Q: What does r²SCAN, with independent particles give for Ga2Nb3TaC2 [P3m1] (gap: HSE06, wavelength: 193, period: 100, width: 30, height: 150)?
A: The thin-film refractive index (n) at λ = 193 nm is 2.11 and the film extinction coefficient at 193 nm is 2.44.

Task: estimate the r²SCAN+rVV10 result for a Pt2Mo(015) slab [Immm].
Answer: surface energy γ 2.96 J/m^2

Task: estimate the Boltzmann equation in the hybrid HSE06, with Mg's mass set to 4 result for MgB4 [Pnma] (temperature: 300, mass of: Mg, mass: 4.0).
Answer: average κ_L at room temperature (HSE06 BTE, one element's mass modified) 41.22 W/m-K, largest eigenvalue of the κ_l tensor at room temperature (Peierls–Boltzmann equation, HSE06, mass of one species rescaled) 50.99 W/m-K, lattice thermal conductivity along the least conductive direction at room temperature (BTE, HSE06, atomic mass of one element changed) 36.12 W/m-K, phonon thermal conductivity anisotropy (highest/lowest direction) at room temperature from the Boltzmann equation in HSE06, with mass substitution on one element 1.41, directionally averaged lattice thermal conductivity of the isotopically pure crystal at room temperature from the Boltzmann transport equation using HSE06, with an altered atomic mass for one element 43.46 W/m-K and mean relative phonon linewidth at room temperature (BTE, HSE06, one element's mass changed) 0.89 %

Task: estimate the r²SCAN+rVV10 result for Sn4Ca3SrO12 [Pm].
Answer: shear modulus G 88 GPa and tensile modulus 226 GPa

Task: estimate the PBEsol, with HSE06's band energies result for AlZnSbTe [R3m].
Answer: share of electron resistivity from LA and TA phonon scattering (nearest 5%) 10 %, momentum relaxation time τ_m of electrons 130 fs, μ_n from full matrix elements, maximum over axes 1500 cm²/Vs, n-type Seebeck coefficient magnitude predicted by that model for 10¹⁸ carriers/cm³ 220 μV/K, conduction-band density-of-states mass from the HSE06 band structure 0.14 m0 and ab-plane electron mobility μ_e for tetragonal, trigonal or hexagonal symmetry 1400 cm²/Vs

Task: estimate the DFT (r2SCAN) result for Al8Ag [P-3m1].
Answer: bulk modulus B 96 GPa

Task: estimate the DFT (r2SCAN) result for SnZnCu2SeS3 [Cm].
Answer: mass per unit volume 4.91 g cm⁻³, energy relative to competing phases 16 meV per atom and atomisation energy per atom 3.52 eV/atom

Task: estimate the DFT (r2SCAN) result for bixbyite In2O3 [Ia-3].
Answer: high-frequency dielectric constant ε_∞ (r2SCAN) 4.29
As measured, it has an electronic permittivity of 4.6 (bixbyite).

Q: What does DFT (r2SCAN) give for TiZr2O6 [Pbcn]?
A: The mass per unit volume is 5.51 g cm⁻³, the energy relative to competing phases is 15 meV per atom and the atomisation energy per atom is 7.25 eV/atom.

Task: estimate the r²SCAN with the coupling to phonons result for Rh3Ti2Ca [P4/mmm].
Answer: γ (r2SCAN, with SOC correction if any) 11.49 mJ/(mol K²)

Task: estimate the DFT (r2SCAN) result for Mn6ErGe6 [P6/mmm].
Answer: E_f -0.29 eV/atom

Task: estimate the DFT (PBEsol) result for beta-Nb2N [P-31m].
Answer: mass per unit volume 8.38 g cm⁻³, energy relative to competing phases -151 meV per atom and total DOS at the Fermi energy 0.38 per eV per atom
Measurements on Nb2N (phase not stated) find a density of 8.31 g/cm³ (X-ray).